First-principles data

With r²SCAN+rVV10, we obtain for Sc2Rh3Au3 in Pmmm an E_f of -0.70 eV/atom.
Calculations on the (110) surface of Zr2CdAl in P4/mmm with r²SCAN yield a surface energy γ of 1.78 J/m².
With r²SCAN+U, we obtain for Ni8Rh15ZrO32 in P1 a ρ of 7.00 g cm⁻³ and a decomposition energy (negative if stable) of 76 meV/atom.
When Fe2O3 (maghemite (γ)) is measured, the saturation moment per atom is 0.486 μB (0 K). Calculations on Rh2O3(II)-type ferric oxide in Pbcn with r²SCAN+U yield a net spin moment of 0.00 Bohr magnetons per atom.
With r²SCAN, we obtain for CaZn15Si8O40 in P1 a net spin moment of 0.00 Bohr magnetons per atom.
With r²SCAN, we obtain for the Pt3CuZn4 (112) surface in I4/mmm a vacuum work function of 4.60 eV.
Calculations on NbCoSn half-Heusler with HSE yield a computed smallest valence-to-conduction band separation at the same k-point of 1.68 eV and a computed SOC-corrected band gap of 1.41 eV.
Calculations on AgZn2InTe4 in I-4 with G0W0 with spin-orbit coupling yield a computed band gap of 1.24 eV.
Calculations on As2Te2S in P21/c with HSE yield a computed smallest valence-to-conduction band separation at the same k-point of 1.60 eV.
Calculations on Ni2Te in P-3m1 with r²SCAN+rVV10 yield a net spin moment of 0.00 Bohr magnetons per atom.
With r²SCAN, we obtain for Fe7Co4Ga in C2/m an incompressibility of 193 GPa.
With r²SCAN, against HSE06's band edges, we obtain for Si-site Co in pyrochlore scandium disilicate in Fd-3m a donor energy level below the bottom of the conduction band of 4.69 eV, an acceptor ionization energy of 1.96 eV, a deepest defect energy level (above the VBM or below the CBM, whichever is closer) of 1.96 eV, a defect PL peak position of 2.96 eV and a classical carrier capture barrier ΔE_b of 2.91 eV.
Calculations on TlCa2Pb2Te5 in I4/mmm with r²SCAN yield a shear modulus of 20 GPa and a Young's modulus of elasticity of 52 GPa.
Calculations on Mg3MoO6 in R-3 with G0W0@r²SCAN (with r²SCAN's spin-orbit coupling added) yield a computed direct bandgap E_g,dir (G0W0 with SOC) of 4.53 eV and a computed G0W0+SOC direct–fundamental gap difference of 0.12 eV.
With r²SCAN, we obtain for CaTi16C8As7 in P-6m2 a computed band gap of 0.00 eV.
Calculations on the (011) surface of Zr3GaC in Cmcm with r²SCAN yield a vacuum work function of 3.57 eV.
Calculations on the TcSb2 (101) surface in Pnnm with r²SCAN yield a surface energy γ of 0.66 J/m².
Calculations on Sc4HfN4 in R-3m with r²SCAN+rVV10 yield an E_f of -1.98 eV/atom.
With r²SCAN+rVV10, we obtain for GdTeI in Pmmn an incompressibility of 21 GPa.
Calculations on FeGa8(BF3)(BF4)7 in P1 with r²SCAN yield an E_f of -2.47 eV/atom.
Calculations on the (111) surface plane of W5Si3 (pentatungsten trisilicide) in I4/mcm with DFT-LDA yield a surface energy γ of 2.83 J/m².
Calculations on Li4Sn3O8 in R-3m with r²SCAN yield a volume of 11.3 A^3/atom.
Calculations on Na4HgSe3 in Cc with G0W0@r²SCAN (with r²SCAN's spin-orbit coupling added) yield a computed direct bandgap E_g,dir (G0W0 with SOC) of 2.87 eV and a computed G0W0+SOC direct–fundamental gap difference of 0.00 eV.
With r²SCAN, we obtain for the (101) surface of MoBe4 in I4/mmm a vacuum work function of 4.48 eV.